* ordered W0.5Mo0.5S1.75Se0.25 [P3m1], biaxial ε∥ = -0.75%, (0001) plane: SCAN+rVV10 mean in-plane stress σ∥ (positive = tensile) -2.239 GPa